DFT results

| compound | space group | functional | AFQMC atomic volume [Å3/atom] |
|---|---|---|---|
| zinc fluoborate (Zn(BF$_{4}$)$_{2}$) | P$\bar{3}$ | AFQMC on the volume (with the RPA's size correction and r2SCAN+rVV10's curve) | 12.07 |